Simulation summary

| crystal | space group | system | method | lowest barrier to long-range interstitial Cu migration with the HSE06 hybrid functional [eV] |
|---|---|---|---|---|
| AlSc3N2 | P63/mmc | - | HSE06 (on a learned potential's structures, which DFT didn't relax again where its forces were small, with any size correction from that potential's own relaxations, and in HSE06's lattice) | 0.566 |
| perovskite GaYO3 | - | ion: Cu, by: interstitial, directions: 1 | HSE06 (on a learned potential's structures, which DFT didn't relax again where its forces were small, with any size correction from that potential's own relaxations, and in HSE06's lattice) | 0.714 |